Calculated properties

Q: What does r2SCAN-D4//ωB97X-D3(BJ) give for electron-impact dissociative attachment of CH2Cl2 gas forming CH2Cl and Cl⁻ (remark: not checked against measurements)?
A: The thermochemical threshold Eth(0 K) is -0.39 eV.